Calculated properties

1. reaction Al(N(CH3)2)* + H* → Al* + HN(CH3)2* on Al-terminated γ-TiAl(110): optB88-vdW//rev-vdW-DF2 (remark: this method puts whole depositions too far uphill) surface reaction energy ΔE, each adsorbate in its own cell 0.85 eV
2. wurtzite GaN with Zn on 25% of the cation sites and Si on 25% of the cation sites, stress-free, one quasi-random Ga24Zn12Si12N48 cell, single domain: r²SCAN (remark: not checked against measurements) piezoelectric stress constant e33 0.73 C/m2, piezoelectric stress constant e31 -0.35 C/m2, piezoelectric stress constant e15 -0.25 C/m2, e31,f piezoelectric coefficient of a substrate-clamped film -0.54 C/m2
3. non-crystalline Al$_{2}$O$_{3}$ with 7.2 surface OH groups per square nanometer, reaction O-[C3H9Si]* + AlMe2(OiPr) → O-AlMe(OiPr)* + [C3H9Si]Me (AlMe2(OiPr) = isopropoxodimethylaluminium) at a full inhibitor layer of (dimethylamino)trimethylsilane (bound by SiMe3(NMe2) + H* → SiC3H9* + C2H7N; 2.7 per nm²), less one molecule per cell,, 1.11 nm² cell: r2SCAN+rVV10 (remark: one patch of a glass that a learned potential made; the slab has a lower form) d(Si–C) of the reacting pair at the TS 2.23 Å, d(Al–O) of the reacting pair at the TS 1.74 Å, d(Si–O) of the reacting pair at the TS 1.92 Å, d(Al–C) of the reacting pair at the TS 2.10 Å
4. hydrogen interstitial (H_i) in low-density amorphous InGaZnO$_{4}$, density 5.24 g/cc, 168-atom sample no. 4: r2SCAN + transition-state theory (remark: a learned potential made the glass; the activation energy is too high, to judge by measurements) log10 of the defect diffusion coefficient in cm²/s at 100 °C, with the Fermi level at the CBM and trapping at charge -1 -18.2, log10 of the defect diffusion coefficient in cm²/s at 200 °C, with the Fermi level at the CBM and trapping at charge -1 -14.9, log10 of the defect diffusion coefficient in cm²/s at 300 °C, with the Fermi level at the CBM and trapping at charge -1 -12.7, log10 of the defect diffusion coefficient in cm²/s at 400 °C, with the Fermi level at the CBM and trapping at charge -1 -11.2
5. NH$_{3}$ adsorbed on the clean m-WO$_{3}$(001) surface, coverage 0.92 per nm², intact: r2SCAN+rVV10 d$_{min}$(N_ads-W_surf) 2.33 Å, d$_{min}$(H···O) for N-H···O hydrogen bonds donated by the adsorbate 2.12 Å, largest-magnitude change in N-H bond length on adsorption (signed) 0.007 Å
6. wolfram (W), point defect He$_{\mathrm{i}}$, in the lowest form on its migration path: r²SCAN (remark: the same calculation in PBEsol missed its lab check) relaxation volume 5.4 Å3
7. gallium(III) antimonide (GaSb) (F$\bar{4}$3m), substitutional Si on the Sb site at the (111) intrinsic stacking fault, charge -1: r²SCAN net atomic charge of Si from Bader analysis, site nearest the fault plane -0.18 e, distance between silicon and its closest atom, for Si on the site nearest the fault plane 2.428 Å, QTAIM charge of Si at a site remote from the fault -0.18 e, shortest interatomic distance to Si at a site far from the fault 2.426 Å
8. CaCu$_{2}$Sn$_{2}$ (C2/m), r2SCAN structure, axes b < c < a: r²SCAN mean Fermi velocity v$_{F}$ 8.46 ×10⁵ m/s